DFT results

La3AsS2 (Immm) / revTPSS / N(E) within ~0.2 eV of E_F 0.446 states/eV per atom
MnMo4 (R-3m) / AM05 (remark: not the ground state) / N(E) within ~0.2 eV of E_F 1.110 states/eV per atom / spin polarization near the Fermi level 32.87 % / maximum local spin moment 0.846 μ_B